{"compound": "monoclinic Pb₄Zr₃TiO₁₂", "space_group": "Pm, No. 6", "method": "HSE06", "theoretical band gap with SOC [eV]": 3.65, "D_calc [g/cm^3]": 7.88, "energy relative to competing phases [meV per atom]": 39}
{"compound": "monoclinic Ag₁₅Mg₈InGe₈Se₃₂", "space_group": "P2, No. 3", "method": "HSEsol", "theoretical band gap with SOC [eV]": 0.86, "D_calc [g/cm^3]": 5.16, "energy relative to competing phases [meV per atom]": 33}
{"compound": "orthorhombic Li₃Sr₂CuSi₂O₈", "space_group": "P2₁2₁2, No. 18", "method": "HSE06", "theoretical band gap with SOC [eV]": 3.69}
{"compound": "Ag31CuS16", "space_group": "Amm2", "method": "HSEsol", "theoretical band gap with SOC [eV]": 1.93, "D_calc [g/cm^3]": 6.69}